Computed values

Ge7C (P-3m1), neutral Ge interstitial, 48-atom cell | LDA | density of states within about 0.4 eV of the Fermi energy: 0.140 states/eV per atom
SrCuOS (Pm, No. 6), selenium substitutional on sulfur (SeS) (next to 1 Cu), 1/8 substitution | LDA | a: 6.447 angstrom | length of lattice vector b: 3.341 angstrom | lattice parameter c: 6.416 angstrom | mean shortest interatomic distance from the doping site: 2.246 angstrom | volumetric strain based on volume per atom: 0.654 %
Na2ZnHgAs2 (P-4m2, No. 115) | r²SCAN | average volume per atom: 22.1 Å³ per atom
W4Mo(010) surface (Fmmm, No. 69), film 6.7 angstroms in thickness | r²SCAN | density of states within about 0.2 eV of the Fermi energy: 0.838 states/eV per atom